Computed values

Calculations on a C–S defect pair (CO–SO) in β-gallium(III) oxide (space group C2/m) (charge 0, on the O site with 3 Ga at 1.84 to 1.94 Å, atom: S with 1 C at 1.78 Å and 3 Ga at 2.23 to 2.29 Å, part of the defect) with PBEsol ΔSCF on r2SCAN geometries (remark: such values missed their lab check, which had only other elements) yield a S 2p core-level binding energy shift relative to substitutional S on the O site in charge state 0 of 1.77 eV.

Calculations on a S–vacancy defect pair (SN–VN) in aluminum nitride (charge -2, atom: S with 4 Al at 2.20 to 2.34 Å, part of the defect) with HSE06 ΔSCF on r2SCAN geometries (remark: such values missed their lab check, which had only other elements) yield a S 2p core-level binding energy shift relative to substitutional S on the N site in charge state +1 of -1.78 eV.

Calculations on a vacancy–H defect pair (V_S–H_i) in cubic zinc sulphide (charge +1, atom: S with 4 Zn at 2.25 to 2.37 Å, 3.8 Å from the defect) with r2SCAN ΔSCF (remark: such values missed their lab check, which had only other elements) yield a S 2p binding energy shift with respect to the pristine bulk of 0.57 eV, a S 2p initial-state CLS vs. defect-free bulk of 0.57 eV and a ΔE_B(S 2p) due to final-state effects (vs. the pristine host) of 0.00 eV.

Calculations on a Cd–S defect pair (CdGa–SP) in gallium phosphide (charge 0, atom: S with 3 Ga at 2.39 Å and 1 Cd at 2.61 Å, part of the defect) with r2SCAN ΔSCF (remark: such values missed their lab check, which had only other elements; one k-point can split like atoms by about 0.3 eV) yield a S 2p core-level binding energy shift relative to substitutional S on the P site in charge state +1 of -0.54 eV, an initial-state component of the S 2p XPS chemical shift, referenced to sulfur substituting for phosphorus in the +1 charge state of -0.62 eV and a final-state component of the S 2p CLS (vs. S_P with q = +1) of 0.08 eV.

Calculations on a Ca–S defect pair (CaHf–SO) in monoclinic hafnia (space group P21/c) (charge +2, on the O site with 3 Hf at 2.04 to 2.14 Å, atom: S with 2 O at 1.65 to 1.67 Å, 4 Hf at 2.46 to 3.24 Å and 1 Ca at 2.82 Å, part of the defect) with r2SCAN ΔSCF (remark: such values missed their lab check, which had only other elements) yield a S 2p core-level binding energy shift relative to substitutional S on the O site in charge state 0 of 5.01 eV, an initial-state component of the S 2p XPS chemical shift, referenced to sulfur substituting for oxygen in the 0 charge state of 4.80 eV and a final-state component of the S 2p CLS (vs. S_O with q = 0) of 0.21 eV.

Calculations on a S–Si defect pair (SC–SiC) in 4H-silicon carbide (4H polytype, charge +2, on the C site with 4 Si at 1.89 Å, atom: S with 4 Si at 2.16 to 2.21 Å, part of the defect) with r2SCAN ΔSCF (remark: such values missed their lab check, which had only other elements) yield a S 2p core-level binding energy shift relative to substitutional S on the C site in charge state +2 of -0.09 eV, an initial-state component of the S 2p XPS chemical shift, referenced to sulfur substituting for carbon in the +2 charge state of -0.04 eV and a final-state component of the S 2p CLS (vs. S_C with q = +2) of -0.05 eV.

Calculations on a Mo–H defect pair (Mo_W–H_i) in tungstenite (tungsten disulfide) (space group P63/mmc) (2H polytype, at the measured lattice, charge +1, atom: S with 2 W at 2.39 to 2.40 Å and 1 Mo at 2.40 Å, 2.4 Å from the defect) with PBEsol ΔSCF on r2SCAN geometries (remark: such values missed their lab check, which had only other elements) yield a S 2p binding energy shift with respect to the pristine bulk of 0.43 eV.

Calculations on a Re–vacancy defect pair (ReMo–VMo) in molybdenite (molybdenum disulphide) (space group P63/mmc) (2H polytype, at the measured lattice, charge -1, atom: S with 1 S at 2.04 Å, 1 Re at 2.39 Å and 1 Mo at 2.41 Å, 1.7 Å from the defect) with r2SCAN ΔSCF (remark: such values missed their lab check, which had only other elements) yield a S 2p binding energy shift with respect to the pristine bulk of 1.07 eV, a S 2p initial-state CLS vs. defect-free bulk of 1.06 eV and a ΔE_B(S 2p) due to final-state effects (vs. the pristine host) of 0.01 eV.